Computed values

* diamond(111), with one H on each top C atom, after adsorbing 6.8 HF per nm², 0.88 nm² surface cell: r²SCAN+rVV10 (remark: a rebuilt layer, which a real surface needn't reach) number of broken back bonds in the cell 1
* (010)-oriented NiSi (Pnma axes, b shortest) with 7.1 nitrogen atoms per square nanometer adsorbed on its previously bare surface, 1.13 nm² surface cell: r²SCAN+rVV10 (remark: a rebuilt layer, which a real surface needn't reach; the starting surface has a lower form) number of broken back bonds in the cell 12
* H adsorbed on clean cubic TaN(100), coverage 1.3 nm⁻², 0.77 nm² surface cell: r²SCAN+rVV10 (remark: the starting surface has a lower form) number of broken back bonds in the cell 0
* hydroxylated monoclinic ZrO2(001) with 7.5 μ-OH per nm², after adsorbing 1.9 HF/nm², 1.07 nm² surface cell: r²SCAN+rVV10 number of broken back bonds in the cell 0